Computed values

formula & symmetry & functional & 450 nm reflectance [%] & 550 nm reflectance [%] & 633 nm reflectance [%] & 650 nm reflectance [%] \\
\hline
trigonal Ba2Pd4AlSn & P-3m1, trigonal & r2SCAN meta-GGA & 45 & 43 & 48 & 51 \\
rhombohedral Ti2SnP & R3m, rhombohedral & r2SCAN meta-GGA & 46 & 49 & 51 & 51 \\
monoclinic Mg8ZnGa2 & C2/m, monoclinic & r2SCAN meta-GGA & 81 & 78 & 76 & 75 \\
rhombohedral CeIr3 & R-3m, rhombohedral & r2SCAN meta-GGA & 60 & 63 & 67 & 67 \\
hexagonal ScAgGe & P-6m2, hexagonal & r2SCAN meta-GGA & 51 & 51 & 48 & 47 \\
tetragonal Pt2AgZn3 & P4/mmm, tetragonal & r2SCAN meta-GGA & 48 & 61 & 68 & 69 \\
cubic Cs2TlF6 & Fm-3m, cubic & r2SCAN meta-GGA & 3 & 30 & 13 & 11 \\
Hf2FeAu & P4/mmm & r2SCAN meta-GGA & 47 & 44 & 46 & 48 \\
tetragonal NiPd3Al4 & P4/mmm, tetragonal & r2SCAN meta-GGA & 35 & 32 & 61 & 68 \\
tetragonal SrAgGa2Al & I-4m2, tetragonal & r2SCAN meta-GGA & 57 & 53 & 47 & 46 \\
hexagonal HfRhSn & P-62m, hexagonal & r2SCAN meta-GGA & 51 & 52 & 49 & 48 \\
Ta2V4Si3C3 & C2/c & r2SCAN meta-GGA & 44 & 47 & 50 & 51 \\
monoclinic La2RhPd & C2/m, monoclinic & r2SCAN meta-GGA & 50 & 54 & 52 & 52 \\
monoclinic Ni3PtGe4 & Pm, monoclinic & r2SCAN meta-GGA & 49 & 54 & 55 & 55 \\
orthorhombic La2Al3Si & Pmm2, orthorhombic & r2SCAN meta-GGA & 45 & 46 & 52 & 54 \\
cubic ZrCoRhIn & F-43m, cubic & r2SCAN meta-GGA & 48 & 50 & 46 & 46 \\
Pt8Ge & I4/mmm & r2SCAN meta-GGA & 64 & 65 & 66 & 67 \\
La2Pt4GaSi3 & P-4m2 & r2SCAN meta-GGA & 42 & 45 & 53 & 54 \\
CaHfRh4Si4 & P4/mmm & r2SCAN meta-GGA & 43 & 55 & 54 & 54 \\
orthorhombic Sc2Ni2Al & Immm, orthorhombic & r2SCAN meta-GGA & 49 & 47 & 51 & 52 \\
trigonal LaCeCu2Ge2 & P-3m1, trigonal & r2SCAN meta-GGA & 39 & 43 & 47 & 49 \\
tetragonal Ba4AlAs4 & P42/nmc, tetragonal & r2SCAN+rVV10 & 27 & 25 & 26 & 25 \\
rhombohedral MgRh2Sn4 & R-3m, rhombohedral & r2SCAN meta-GGA & 49 & 45 & 56 & 58 \\
triclinic V2Ni5Rh2 & P-1, triclinic & r2SCAN meta-GGA & 69 & 69 & 68 & 68 \\
tetragonal Cu4Ag & P4/nmm, tetragonal & r2SCAN meta-GGA & 63 & 68 & 76 & 79 \\
tetragonal Ca2IrPd3Ge4 & P-4m2, tetragonal & r2SCAN meta-GGA & 47 & 63 & 60 & 60 \\
orthorhombic Ti3NiIr2GaAl2 & Amm2, orthorhombic & r2SCAN meta-GGA & 55 & 54 & 56 & 57 \\
orthorhombic AgIn3Sn2 & Cmmm, orthorhombic & r2SCAN meta-GGA & 88 & 87 & 87 & 87 \\
monoclinic GaBi & P21/m, monoclinic & r2SCAN+rVV10 & 82 & 85 & 84 & 84 \\
orthorhombic Ag5Sb & Amm2, orthorhombic & r2SCAN meta-GGA & 65 & 71 & 74 & 73 \\
monoclinic Sn5TeSe4 & C2/m, monoclinic & r2SCAN+rVV10 & 66 & 67 & 64 & 64 \\
C14 HfAl2 & P63/mmc & r2SCAN meta-GGA & 56 & 56 & 55 & 55 \\